## ZnO [I4/m]
r2SCAN meta-GGA results
computed minimum vertical band gap: 1.496 eV
experiment: ZnO (wurtzite, P63mc): band gap = 3.37 eV (bulk)